DFT results

the reaction MoO2Cl2* → MoO2Cl* + Cl* on Mo(321) precovered with 10.8 H per nm², 1.11 nm² cell by RPBE//rev-vdW-DF2 (remark: the layer rearranges into a higher form than its reference, and a lower one may exist; the top lies below the separated reactants or products) => apparent activation barrier, referenced to the gas-phase reactant -2.15 eV